hexagonal CaAu<sub>2</sub>In (P6<sub>3</sub>/mmc) by r2SCAN -> V<sub>zz</sub> at the Au nucleus -2.52 ×10²¹ V/m², Au quadrupolar asymmetry parameter η<sub>Q</sub> 0.00
tetragonal LaYSc (P4/nmm) by r2SCAN -> La quadrupolar asymmetry parameter η<sub>Q</sub> 0.00, Y quadrupolar asymmetry parameter η<sub>Q</sub> 0.00, Sc quadrupolar asymmetry parameter η<sub>Q</sub> 0.00
triclinic Sr<sub>2</sub>BiV<sub>3</sub>O<sub>11</sub> (P-1), vanadium on the Bi site by r2SCAN with HSE06 band edges (remark: further charges may be stable) -> PL FWHM (300 K, hole capture, initial charge 0) 0.63 eV
orthorhombic strontium orthogermanate (Fddd), Cl substitutional on O, in the growth that favours it most by r2SCAN with HSE06 band edges -> defect formation energy at mid-gap 1.52 eV